First-principles data

gaseous BCl(NEtMe), name: chloro(ethylmethylamido)boron
functional: binary-encounter-Bethe (BEB) theory on Hartree-Fock orbitals with an ωB97M-V threshold
remark: not checked against measurements
maximum total electron ionization cross section σ_max: 14.8 Å²
electron energy at the peak of the ionisation cross section: 74 eV